Simulation summary

## Zr2N2S(01-11) (space group P-3m1)
r²SCAN+rVV10 results
surface energy: 1.29 J/m2

## Nd2MgN2Se(10-11) (space group P63/mmc)
r2SCAN meta-GGA results
remark: perhaps lowered by a distortion
surface energy: 0.93 J/m2

## Hf2PON(01-13) (space group P3m1)
r2SCAN meta-GGA results
surface energy: 1.51 J/m2

## Ba2Sr2Mo3O10 (space group I4/mmm), (001) surface
r²SCAN+rVV10 results
surface energy: 1.00 J/m2

## ScGa5(BO3)6(10-14) (space group P-3)
r2SCAN meta-GGA results
surface energy: 0.87 J/m2

## BaCuAs (space group P63/mmc), (10-11) surface
DFT (PBE) results
surface energy: 0.60 J/m2

## Mg10Pd9Au2(110) (space group I4/mmm)
r2SCAN meta-GGA results
surface energy: 1.13 J/m2

## Cs2Lu6In9(001) (space group Cmmm)
DFT (PBE) results
surface energy: 0.19 J/m2

## BaSrMgGe2(001) (space group Amm2)
r2SCAN meta-GGA results
surface energy: 0.25 J/m2

## Ti6N2H (space group P-31m), (10-10) surface
r2SCAN meta-GGA results
surface energy: 2.19 J/m2

## ThRuAl(10-10) (space group P-62m)
r2SCAN meta-GGA results
surface energy: 1.50 J/m2

## Mg2PdAg(001) (space group P4/mmm)
r²SCAN+rVV10 results
surface energy: 1.20 J/m2

## YAuSb(110) (space group F-43m)
r²SCAN+rVV10 results
surface energy: 0.61 J/m2

## boron dihydride(100) (space group I41)
r²SCAN+rVV10 results
surface energy: 0.53 J/m2

## BaPdSn3(001) (space group I4mm)
r²SCAN+rVV10 results
surface energy: 0.92 J/m2

## Li2Ac3Rh7(01-12) (space group R-3m)
r2SCAN meta-GGA results
surface energy: 1.33 J/m2

## Heusler YPd2Pb(110)
r2SCAN meta-GGA results
surface energy: 0.99 J/m2

## NaCoS2(20-21) (space group P-3m1), spin polarization neglected
r²SCAN+rVV10 results
surface energy: 0.89 J/m2

## ThAuSn(10-12) (space group P63mc)
r²SCAN+rVV10 results
surface energy: 1.08 J/m2

## RbAcRh4As4(001) (space group P4/mmm), alternative termination
r²SCAN+rVV10 results
surface energy: 0.68 J/m2

## LiPbF3(031) (space group Amm2)
r2SCAN meta-GGA results
surface energy: 0.45 J/m2

## sodium fluoride(10-10) (space group P63/mmc)
r2SCAN meta-GGA results
surface energy: 0.59 J/m2

## Pt2AuCd(01-12) (space group R-3m)
DFT (PBE) results
remark: perhaps lowered by a distortion
surface energy: 0.83 J/m2

## ZrCu2Zn(211) (space group Fm-3m)
r²SCAN+rVV10 results
surface energy: 2.11 J/m2

## ThNH(201) (space group Pnma)
r²SCAN+rVV10 results
surface energy: 1.13 J/m2

## sodium magnesium trifluoride(001) (space group Cmcm)
r2SCAN meta-GGA results
surface energy: 0.74 J/m2

## LiAgO2(10-1) (space group C2/m)
r²SCAN+rVV10 results
surface energy: 0.51 J/m2

## ZrIr4Pt2Al3(113) (space group P4/mmm)
r2SCAN meta-GGA results
surface energy: 2.43 J/m2

## Mg4Ga3B6(001) (space group Pmmm)
r2SCAN meta-GGA results
surface energy: 0.69 J/m2

## half-Heusler titanium cobalt antimonide(111), spin polarization neglected
r²SCAN+rVV10 results
remark: may be polar
surface energy: 2.21 J/m2

## BaCa3Sb2 (space group P4/nmm), (001) surface
DFT (PBE) results
surface energy: 0.25 J/m2

## Ti2ZnN (space group P63/mmc), (0001) surface
r2SCAN meta-GGA results
surface energy: 1.97 J/m2